Calculated properties

Crystal; Method; Al-H distance (reacting bond in the first reactant) [Å]; Al-H Mayer bond order (reacting bond in the first reactant); Hirshfeld charge on the Al in the first reactant [e]; H-P distance (reacting bond in the second reactant) [Å]; H-P Mayer bond order (reacting bond in the second reactant)
reaction of AlH(CH3)2 with PH3 to form Al(CH3)2(PH2) and H2 in the gas phase; ωB97X-D3(BJ); 1.59; 0.94; 0.55; 1.42; 0.98